First-principles data

At the r²SCAN level, Y6ScAlN8 (space group #12) (remark: doubtful) shows a mean electron effective mass of 0.24 electron masses.

At the MACE-MPA-0 (machine-learned potential) level, ZrGeO4 (space group I-4m2) shows a bulk modulus of 164 GPa. When ZrGeO4 (I41/a) is measured, the bulk modulus is 238 GPa.

At the GGA-PBEsol level, Mg2CdHg3O6 (space group #146) shows a density of 7.876 g/cm³, a mean distance to the nearest neighbour of 2.064 Å, a lattice constant a of 5.981 Å, a lattice constant c of 17.54 Å and a mean distance from the Hg site to its 4 nearest neighbours of 2.242 Å.

According to GGA-PBEsol, Fe4Co3Ni (space group Cmmm) has a net magnetic moment of 2.07 μB per atom.

At the GGA-PBE level, BaSnF6 (space group #148) shows a volume of 22.8 Å³ per atom.

At the GGA-PBE level, a 2D sheet of MoSe2 (uniaxial ΔL/L0 = -1.2% along the in-plane direction orthogonal to a shortest lattice vector) shows a mean distance to the nearest neighbour of 2.534 Å, a height between the outermost atoms of 3.350 Å, a shortest distance from Se to its first shell of neighbours of 2.534 Å, a longest distance from Se to its first shell of neighbours of 2.543 Å and a transverse strain in the plane of 0.295 %.

At the GGA-PBEsol level, PdNiAg2 (space group Pmmm) (spins alternating (010) planes) (remark: doubtful) shows a density of states within about 0.4 eV of the Fermi level of 0.965 states/eV per atom.

At the PET-MAD-S 1.6 (machine-learned potential) level, RbNbF3 (space group Pm-3m) (at 16 GPa) shows a volume of 13.7 Å³ per atom.

At the HSE06 level, a 2D sheet of VSeTe (remark: doubtful) shows an ionization potential of 5.70 eV.

According to PET-OMat-S (machine-learned potential), Co2OTe (space group P3m1) (remark: doubtful: it relaxed to a cell whose proportions differ from the given one's by over 8%) has a volume of 17.3 Å³ per atom.

At the PET-MAD-S 1.6 (machine-learned potential) level, BaHg2CTe (space group P3m1) shows a volume of 26.9 Å³ per atom.

According to GGA-PBE, CaPbZr2O6 (space group #123) (remark: without LO-TO splitting) has a highest zone-center phonon frequency of 760 cm⁻¹.

At the PET-OMAD-S (machine-learned potential) level, GaAlNAs (space group #156) (biaxially strained by -2% in the (0001) plane) shows a volume of 15.6 Å³ per atom.

At the GGA-PBE level, ZrNbSe4 (space group P-3m1) (remark: doubtful: it includes the strain energy of another functional's geometry) shows a formation energy of -1.07 eV per atom.

According to GGA-PBEsol, fluorite-type PtIn2 has a bulk modulus of 110 GPa.

According to PET-OMat-S (machine-learned potential), FeNiB2 (space group #38) (biaxially strained by -0.5% in the (001) plane) has a volume of 7.9 Å³ per atom.

According to PET-OMat-S (machine-learned potential), Li6Hf2O7 (space group #15) (biaxially strained by +1.5% in the (001) plane) has an energy relative to the unstrained cell of 3.754 meV/atom and a mean in-plane stress, positive in tension of 3.785 GPa.

At the r²SCAN level, CoSn2As2O10 (space group #14) shows a largest spin moment on one atom of 2.700 μB.

At the WC level, FePdCo2 (space group #139) (biaxially strained by +2.4% in the (001) plane) shows a density of states within about 0.2 eV of the Fermi level of 1.069 states/eV per atom, a mean Fermi velocity of 3.045 10⁵ m/s, a spin polarisation near the Fermi level of -71.81 % and a largest spin moment on one atom of 2.800 μB.

At the HSE06@PBE level, KSbSe2 (space group P2/c) (+1.5% uniaxial strain along [001]) shows a calculated band gap of 1.82 eV.

At the GGA-PBE level, Pt (space group Fm-3m) shows a density of states within about 0.2 eV of the Fermi level of 1.879 states/eV per atom, a mean Fermi velocity of 4.113 10⁵ m/s, a shear modulus (Hill average) of 66.11 GPa, a Young's modulus (Hill average) of 182.6 GPa, an elastic constant C11 of 324.1 GPa and an elastic constant C12 of 222.7 GPa. Measurements on it find a shear modulus of 60.9 GPa (fcc, 298 K, annealed), a Young's modulus of 169 GPa (polycrystal, 293 K, annealed at 700 °C, dynamic), a C11 of 346.7 GPa (fcc, 298 K) and a C12 of 250 GPa (single crystal).

According to PET-OMat-S (machine-learned potential), Cs2VPbI6 (space group #225) (remark: without LO-TO splitting) has a highest zone-center phonon frequency of 156 cm⁻¹.

At the r²SCAN level, ThO2 (space group #225) (biaxially strained by -1% in the (001) plane) (remark: doubtful) shows a mean electron effective mass of 1.50 electron masses.

According to GGA-PBEsol, EuYRu4Al6 (space group #191) has a lattice constant a of 5.423 Å, a lattice constant c of 8.013 Å, a density of 6.566 g/cm³ and a mean distance to the nearest neighbour of 2.639 Å.